First-principles data

Formula, Space group, experimental value, Method, Cell length a [angstrom], c [angstrom]
SnGa₄Ba₄Se₁₂, No. 114, "a = 13.607, c = 6.51 Å (tetragonal)", DFT (r2SCAN), 13.779, 6.538